{"formula": "diamond cubic Si", "sg": "Fd3̄m", "case": "fluorine interstitial defect neighboring the vacancy, charge 0, spin 1/2, about Cs symmetry, nucleus: Si with 4 Si at 2.34 to 2.37 Å, 6.06 Å from the atom with the most spin, mean of 2 alike", "xc": "PBEsol on HSE06 geometries", "∫(ρ↑ − ρ↓) dV over the atom's Voronoi cell [electrons]": 0.018}